DFT results

crystal, symmetry, system, method, remark, result
orthorhombic WSr₃N₄, Pmn2₁, "substitutional carbon impurity at the nitrogen site, 4b (0.2, 0.69, 0.55)", r2SCAN with HSE06 band edges, further charges may be stable, "zero-phonon line for hole capture in charge state -1 1.58 eV; lattice reorganization energy λ (h⁺ capture, initial q = -1) 0.44 eV; mean phonon energy ħω for hole capture at q = -1 61 meV; HR factor S, lower limit (h⁺ capture, charge state -1) 7.2; classical barrier height Eb for nonradiative h⁺ capture at q = -1 0.76 eV; peak emission energy Eem for hole capture at charge -1 (if radiative) 1.15 eV"
chalcopyrite BeSiN2, I-42d, interstitial N, r2SCAN with HSE06 band edges, further charges may be stable, "zero-phonon line for hole capture in charge state 0 2.52 eV; lattice reorganization energy λ (h⁺ capture, initial q = 0) 1.66 eV"
trigonal BaGeTeO₆, P312, substitutional potassium impurity at the barium site, r2SCAN with HSE06 band edges, -, zero-phonon transition energy for electron capture by the q = 0 defect 3.79 eV; reorganisation energy λ for electron capture by a centre of charge 0 1.30 eV; mean phonon energy ħω for electron capture at q = 0 58 meV; lower bound to the Huang-Rhys S factor for electron capture at a centre in charge state 0 22.3; classical electron capture barrier for charge state 0 1.19 eV; PL peak position for radiative electron capture by the 0 charge state 2.49 eV
α-LaB₃O₆, -, "substitutional beryllium impurity at the boron site, Wyckoff position 4e at (0, 0.78, 0.25)", r2SCAN with HSE06 band edges, further charges may be stable, zero-phonon transition energy for electron capture by the q = 0 defect 6.09 eV; reorganisation energy λ for electron capture by a centre of charge 0 1.25 eV; mean phonon energy ħω for electron capture at q = 0 101 meV; lower bound to the Huang-Rhys S factor for electron capture at a centre in charge state 0 12.4; classical electron capture barrier for charge state 0 4.69 eV; PL peak position for radiative electron capture by the 0 charge state 4.84 eV
tetragonal ordered BeSn₀.₅Ge₀.₅As₂, I4̄, substitutional iron impurity at the tin site, r2SCAN with HSE06 band edges, further charges may be stable, "zero-phonon line for hole capture in charge state -2 1.02 eV; lattice reorganization energy λ (h⁺ capture, initial q = -2) 0.04 eV; peak emission energy Eem for hole capture at charge -2 (if radiative) 0.98 eV; PL FWHM (300 K, hole capture, initial charge -2) 0.11 eV"
A-La₂O₃, -, substitutional silver impurity at the lanthanum site, r2SCAN with HSE06 band edges, further charges may be stable, zero-phonon transition energy for electron capture by the q = 0 defect 3.38 eV; reorganisation energy λ for electron capture by a centre of charge 0 1.25 eV; mean phonon energy ħω for electron capture at q = 0 63 meV; lower bound to the Huang-Rhys S factor for electron capture at a centre in charge state 0 20.0; classical electron capture barrier for charge state 0 0.91 eV; PL peak position for radiative electron capture by the 0 charge state 2.13 eV
tetragonal PtSm₂BaO₅, P4/mbm, substitutional vanadium impurity at the platinum site, r2SCAN with HSE06 band edges, -, "zero-phonon line for hole capture in charge state 0 2.27 eV; lattice reorganization energy λ (h⁺ capture, initial q = 0) 0.80 eV; mean phonon energy ħω for hole capture at q = 0 69 meV; HR factor S, lower limit (h⁺ capture, charge state 0) 11.6; classical barrier height Eb for nonradiative h⁺ capture at q = 0 0.68 eV; peak emission energy Eem for hole capture at charge 0 (if radiative) 1.48 eV"
fergusonite TaHoO₄, C2/c, substitutional titanium impurity at the tantalum site, r2SCAN with HSE06 band edges, -, zero-phonon transition energy for electron capture by the q = 0 defect 4.61 eV; reorganisation energy λ for electron capture by a centre of charge 0 1.23 eV; mean phonon energy ħω for electron capture at q = 0 53 meV; lower bound to the Huang-Rhys S factor for electron capture at a centre in charge state 0 23.3; classical electron capture barrier for charge state 0 2.31 eV; PL peak position for radiative electron capture by the 0 charge state 3.38 eV